DFT results

- Hf2TlC (P63/mmc): mBEEF D(E) averaged from about 0.4 eV below to about 0.4 eV above E_F 0.260 states/eV per atom
- YScRhNi (F-43m): r2SCAN+SOC D(E) averaged from about 0.4 eV below to about 0.4 eV above E_F 0.595 states/eV per atom
- Zr8CuNiGa2 (P422): HSE D(E) averaged from about 0.4 eV below to about 0.4 eV above E_F 0.924 states/eV per atom, maximum zone-centre vibrational frequency of the computational cell 232.0 cm-1
- PuRu3C (Pm-3m), Hf substituting for Pu, 14.3% Hf: vdW-DF2 D(E) averaged from about 0.4 eV below to about 0.4 eV above E_F 1.135 states/eV per atom, spin polarization near E_F 62.40 %, M_tot per cell 23.79 μ_B, largest atomic spin magnetic moment 4.397 μ_B
- Ti2MoGa2 (P4/mbm), Zn substitutional on Ga, site fraction 1/12: r2SCAN+rVV10 D(E) averaged from about 0.4 eV below to about 0.4 eV above E_F 0.703 states/eV per atom
- ZrTiAs2Te2 (Imm2), neutral antisite As on the Ti sublattice, 30 atoms/cell: r2SCAN+SOC D(E) averaged from about 0.4 eV below to about 0.4 eV above E_F 0.308 states/eV per atom
- La3NPBi (P21/m): r2SCAN+SOC D(E) averaged from about 0.4 eV below to about 0.4 eV above E_F 0.137 states/eV per atom
- Sr5InAl8 (R-3m), Ba substitutional on Sr (18-fold site), site fraction 1/20: GGA-PBEsol D(E) averaged from about 0.4 eV below to about 0.4 eV above E_F 0.474 states/eV per atom